First-principles data

intermetallic Pt4In [I4/m, No. 87] / PET-OMAD-S (machine-learned potential) / V/N: 15.8 Å³/atom
intermetallic Hf5Pd3 [P4/mmm, No. 123] / rev-vdW-DF2 (remark: doubtful: it includes the strain energy of another functional's geometry) / E_f: -0.54 eV/atom